Compound & Symmetry & System & Method & Result \\
\hline
SiO2 & Ibam & Zn_Si defect (site 2 of 2), 1 in 12 & HSE06 & lattice parameter a 5.124 Å; unit-cell parameter b 10.86 Å; c lattice constant 9.010 Å; mean distance between the dopant and its 4 nearest neighbours 1.904 Å; relative change in mean atomic volume 2.340 % \\
eta-carbide-type Ti4Cu2O & - & In_Cu defect, 1 in 8 & r2SCAN & lattice parameter a 11.49 Å; mean distance between the dopant and its 12 nearest neighbours 2.798 Å; relative change in mean atomic volume 2.603 % \\